Crystal & Space group & System & Functional & Remark & Result \\
\hline
AsP$_3$ & Cm & free carriers (electrons) & r2SCAN with spin–orbit coupling & The undoped crystal's own electrons and holes change the coefficient by 10 μV/K or more up to 10¹⁸ per cm³ at 300 K, up to 10²⁰ at 600 K and up to 10²⁰ at 900 K, and the second set's often at heavier doping and lower temperature too. Those values hang on the gap, and on giving electrons and holes the same relaxation time. r2SCAN usually makes a gap too narrow. HSE06 gives these bands a gap of 0.55 eV & S at carrier concentration 1e+18 cm⁻³ and T = 600 K -123 μV K⁻¹; S at carrier concentration 1e+19 cm⁻³ and T = 600 K -177 μV K⁻¹; S at carrier concentration 1e+20 cm⁻³ and T = 600 K -216 μV K⁻¹; S at carrier concentration 1e+21 cm⁻³ and T = 600 K -81 μV K⁻¹ \\
BaGe$_2$As$_2$ & P4$_2$mc & - & r2SCAN+rVV10 & - & mean force-constant self-term for Ba 49 N/m; mean force-constant self-term for Ge 168 N/m; mean force-constant self-term for As 122 N/m \\
Hf4TiC5 & I4/m & - & r²SCAN & - & first moment of the normalized hafnium partial phonon density of states 163 cm⁻¹; first moment of the normalized titanium partial phonon density of states 258 cm⁻¹; first moment of the normalized carbon partial phonon density of states 564 cm⁻¹ \\
PtS$_2$ & R-3m & hole carriers & r2SCAN with spin–orbit coupling & The undoped crystal's own electrons and holes change the coefficient by 10 μV/K or more up to 10¹⁹ per cm³ at 900 K, and the second set's often at heavier doping and lower temperature too. Those values, of which some even have their sign reversed, hang on the gap, and on giving electrons and holes the same relaxation time. r2SCAN usually makes a gap too narrow. HSE06 gives these bands a gap of 1.55 eV & maximum power factor per unit relaxation time (PF/τ) at room temperature 23 ×10¹⁰ W/(m K² s); maximum power factor per unit relaxation time (PF/τ) at 600 K 33 ×10¹⁰ W/(m K² s); maximum power factor per unit relaxation time (PF/τ) at 900 K 48 ×10¹⁰ W/(m K² s) \\